DFT results

Within r²SCAN, Pd7AuSb2 in I4/mmm is found to have an interband imaginary permittivity ε″ at 3 eV of 12 and an interband imaginary permittivity ε″ at 5 eV of 5.0.

hexagonal NbCoB4 in P6/mmm was studied in r²SCAN, where its interband imaginary permittivity ε″ at 3 eV equals 16 and its interband imaginary permittivity ε″ at 5 eV equals 8.4.

tetragonal LaCo2Ga2B in P4/mmm was studied in r²SCAN, where its interband imaginary permittivity ε″ at 3 eV equals 12 and its interband imaginary permittivity ε″ at 5 eV equals 9.1.

Within r²SCAN, orthorhombic Mg6In5Bi in Immm is found to have an interband imaginary permittivity ε″ at 0.5 eV of 119, an interband imaginary permittivity ε″ at 0.75 eV of 59, an interband imaginary permittivity ε″ at 1 eV of 47, an interband imaginary permittivity ε″ at 1.25 eV of 23, an interband imaginary permittivity ε″ at 1.5 eV of 19 and an interband imaginary permittivity ε″ at 2 eV of 19.

Within r²SCAN, orthorhombic Sc5VRu6 in Cmmm is found to have an interband imaginary permittivity ε″ at 3 eV of 17 and an interband imaginary permittivity ε″ at 5 eV of 16.

tetragonal MgAu6Ge in I4/mmm was studied in r²SCAN, where its interband imaginary permittivity ε″ at 3 eV equals 11 and its interband imaginary permittivity ε″ at 5 eV equals 5.3.

Within r²SCAN, CrMn2AlC in P4/mmm is found to have an interband imaginary permittivity ε″ at 3 eV of 13 and an interband imaginary permittivity ε″ at 5 eV of 11.

Mg5Ir in C2/m was studied in r²SCAN, where its interband imaginary permittivity ε″ at 3 eV equals 12 and its interband imaginary permittivity ε″ at 5 eV equals 3.3.

Within r²SCAN, orthorhombic ZrZn in Pnma is found to have an interband imaginary permittivity ε″ at 0.5 eV of 76, an interband imaginary permittivity ε″ at 0.75 eV of 46, an interband imaginary permittivity ε″ at 1 eV of 27, an interband imaginary permittivity ε″ at 1.25 eV of 26, an interband imaginary permittivity ε″ at 1.5 eV of 27 and an interband imaginary permittivity ε″ at 2 eV of 21.

tetragonal Zn8In in I4/mmm was studied in r²SCAN, where its interband imaginary permittivity ε″ at 3 eV equals 11 and its interband imaginary permittivity ε″ at 5 eV equals 1.2.

Within r²SCAN, orthorhombic Y2PO in Pmmn is found to have an interband imaginary permittivity ε″ at 3 eV of 4.5 and an interband imaginary permittivity ε″ at 5 eV of 8.2.

Within r²SCAN, Y4ScCu5 in P4/mmm is found to have an interband imaginary permittivity ε″ at 0.5 eV of 56, an interband imaginary permittivity ε″ at 0.75 eV of 52, an interband imaginary permittivity ε″ at 1 eV of 31, an interband imaginary permittivity ε″ at 1.25 eV of 12, an interband imaginary permittivity ε″ at 1.5 eV of 7.1 and an interband imaginary permittivity ε″ at 2 eV of 5.8.

Ce3Ga4Cl in I4/mcm was studied in r²SCAN, where its interband imaginary permittivity ε″ at 0.5 eV equals 42, its interband imaginary permittivity ε″ at 0.75 eV equals 28, its interband imaginary permittivity ε″ at 1 eV equals 24, its interband imaginary permittivity ε″ at 1.25 eV equals 26, its interband imaginary permittivity ε″ at 1.5 eV equals 23 and its interband imaginary permittivity ε″ at 2 eV equals 19.

Within r²SCAN, rhombohedral Mg2PdSi in R3m is found to have an interband imaginary permittivity ε″ at 0.5 eV of 14, an interband imaginary permittivity ε″ at 0.75 eV of 5.4, an interband imaginary permittivity ε″ at 1 eV of 4.7, an interband imaginary permittivity ε″ at 1.25 eV of 9.5, an interband imaginary permittivity ε″ at 1.5 eV of 11 and an interband imaginary permittivity ε″ at 2 eV of 9.9.

Within r²SCAN, tetragonal ZrRh4Zn2Si in P4/mmm is found to have an interband imaginary permittivity ε″ at 0.5 eV of 13, an interband imaginary permittivity ε″ at 0.75 eV of 43, an interband imaginary permittivity ε″ at 1 eV of 31, an interband imaginary permittivity ε″ at 1.25 eV of 25, an interband imaginary permittivity ε″ at 1.5 eV of 24 and an interband imaginary permittivity ε″ at 2 eV of 22.

Within r²SCAN, tetragonal Ca2Pd7InP3 in I-4m2 is found to have an interband imaginary permittivity ε″ at 3 eV of 7.7 and an interband imaginary permittivity ε″ at 5 eV of 5.4.